Within DD-PBE0 on HSE06 geometries, Fe on Ga's site next to Sn on Ga's site in wurtzite GaN (P63mc) (charge 0, spin 2, about Cs symmetry, nucleus: Ga with 4 N at 1.91 to 1.96 Å, 3.13 Å from the atom with the most spin, mean of 2 alike) (remark: the isotropic part lacks core polarization) is found to have a Fermi contact term for ⁶⁹Ga of 11.3 MHz and a b(⁶⁹Ga) (axial hf term, A∥ = a + 2b) of 0.73 MHz.